BaCuSi2O6 [I41/acd] / r²SCAN+U / absolute value of eQV_zz/h at the copper nucleus: 29.9 MHz / highest-frequency Cu NQR line: 15.0 MHz / Vzz(Si): -2.81 ×10²¹ V/m² / EFG asymmetry parameter η at the Si site: 0.78